Computed values

Y3IrPdAgIn3 in P3, no. 143, neutral indium monovacancy, 27 atoms/cell by HISS => mean density of states in a window of roughly ±0.4 eV centred on EF 0.415 states/eV per atom
RuPd5GeSi2 in Amm2, no. 38, neutral germanium on the palladium site (site 3 of 3), 36 atoms/cell by HSE => mean density of states in a window of roughly ±0.4 eV centred on EF 0.269 states/eV per atom
CsCl-type ruthenium monosilicide in Pm-3m, no. 221, silver incorporated on the ruthenium sublattice, substituted fraction x = 1/16 by GGA-PBEsol => mean density of states in a window of roughly ±0.4 eV centred on EF 0.277 states/eV per atom
NbPdGe in P-62m, no. 189, neutral niobium monovacancy, 27 atoms/cell by MS-PBEl => mean density of states in a window of roughly ±0.4 eV centred on EF 0.609 states/eV per atom